DFT results

| formula | space group | case | functional | remark | largest spin moment on one atom [μB] |
|---|---|---|---|---|---|
| VSb3Se8 | R-3m, no. 166 | free-standing 2D crystal, number of layers: 2 | r2SCAN+D3(BJ) | - | 1.824 |
| rock-salt CrN | Fm-3m | (001) surface, 6.1 Å film | HSE12 | not the ground state | 2.863 |
| WMnPd14 | P4/mmm | neutral Pd vacancy (site 4 of 5), 32-atom cell | HISS | - | 4.523 |
| Fe2P2O7 | P21/c | (010) surface, 14.7 Å film | DFT-r2SCAN | - | 3.554 |
| Ba2SrCaS4 | P2/m, no. 10 | substitutional P impurity at the S site (next to 3 Ba, 1 Ca and 2 Sr), sublattice concentration 1/16 | RS-DDH | doubtful: differences from other cells or methods may come from unequal k-meshes, smearings or other settings | 0.331 |
| beta-MgMoO4 | C2/m | P substituting for Mg (site 1 of 2), 25% P | DFT (LDA) | doubtful: differences from other cells or methods may come from unequal k-meshes, smearings or other settings | 0.297 |
| scheelite gadolinium niobate(0 0 1) surface | - | 5.5-Å-thick slab | DFT-PBEsol | - | 6.834 |
| MoInO4(0 1 0) surface | Cmmm, no. 65 | 13.6-Å-thick slab | DFT-r2SCAN | - | 0.682 |